Calculated properties

## Tl3Co2Cl8 (space group C2/m)
r²SCAN+U+rVV10 results
mean energy of the filled chlorine 3p states measured from the Fermi level: -1.98 eV

## LaScW2C3 (space group Cm)
DFT-r2SCAN results
mean energy of the filled tungsten 5d states measured from the Fermi level: -3.31 eV
number of 2p electrons per carbon atom in filled states: 3.3
mean energy of the filled carbon 2p states measured from the Fermi level: -3.71 eV

## Sn4As3Se (space group C2/m)
r²SCAN+rVV10 results
mean energy of the filled arsenic 4p states measured from the Fermi level: -3.38 eV
number of 4p electrons per selenium atom in filled states: 4.4
mean energy of the filled selenium 4p states measured from the Fermi level: -3.61 eV

## CeAg3Br8 (space group R-3m)
r²SCAN+rVV10 results
mean energy of the filled bromine 4p states measured from the Fermi level: -2.42 eV

## Y8Si3SeS4 (space group R-3m)
DFT-r2SCAN results
mean energy of the filled sulfur 3p states measured from the Fermi level: -4.89 eV

## SrLa2Te3 (space group P-3m1)
r²SCAN+rVV10 results
mean energy of the filled tellurium 5p states measured from the Fermi level: -3.88 eV

## BaAm2S4 (space group Pnma)
r²SCAN+rVV10 results
mean energy of the filled sulfur 3p states measured from the Fermi level: -2.59 eV

## KCaPu2Br8 (space group P2/m)
r²SCAN+U results
mean energy of the filled bromine 4p states measured from the Fermi level: -4.34 eV

## Y4Bi3As (space group Cmmm)
r²SCAN+rVV10 results
mean energy of the filled arsenic 4s states measured from the Fermi level: -10.66 eV
number of 4p electrons per arsenic atom in filled states: 4.0
mean energy of the filled arsenic 4p states measured from the Fermi level: -2.66 eV

## BaY5Bi6 (space group C2/m)
r²SCAN+rVV10 results
mean energy of the filled bismuth 6p states measured from the Fermi level: -1.58 eV

## BaIn2SnBi2 (space group Pmc21)
r²SCAN+rVV10 results
mean energy of the filled bismuth 6p states measured from the Fermi level: -2.86 eV

## La3Te2S (space group P-3m1)
r²SCAN+rVV10 results
mean energy of the filled tellurium 5p states measured from the Fermi level: -3.92 eV
number of 3p electrons per sulfur atom in filled states: 4.5
mean energy of the filled sulfur 3p states measured from the Fermi level: -4.74 eV